crystal, symmetry, system, theory, result, expt.
GeSb₂Te₄, R3m, uniaxially strained by +2% along [112̄0], rVV10, lattice constant a 4.325 Å; lattice constant c 42.94 Å; density 5.848 g/cm³; mean distance to the nearest neighbour 3.017 Å; shortest distance from Te to its first shell of neighbours 2.868 Å; longest distance from Te to its first shell of neighbours 3.369 Å, "unstrained GeSb2Te4 (stable, layered, R-3m): density = 6.467 g/cm³ (calculated from lattice parameters)"
Ba₄CuZn, P4/mmm, -, PBEsol, density of states within about 0.2 eV of the Fermi level 1.098 states/eV per atom; shear modulus (Hill average) 10.59 GPa; Young's modulus (Hill average) 26.19 GPa; elastic constant C11 38.47 GPa; elastic constant C12 8.36 GPa; elastic constant C13 7.71 GPa, -